Simulation summary

AuBr₄Tl (space group C2/m) / r2SCAN+rVV10 / volume: 32.4 Å³ per atom
F₆YZr (space group Fm3̄m), +0.5% uniaxial strain along [110] / GGA-PBEsol / volume: 19.4 Å³ per atom
Mg2CdO3 (space group P-3m1), -1.6% biaxial strain in the (10-10) plane / r²SCAN / volume: 10.3 Å³ per atom
PdPtZn10 (space group C2/m) / GGA-PBEsol / volume: 13.7 Å³ per atom